## tetragonal Ba2SrLa3Ca6 [I4mm], -1.5% (110) biaxial strain
r2SCAN results
remark: without LO-TO splitting
highest phonon wavenumber at q = 0 (without LO–TO splitting): 153 cm-1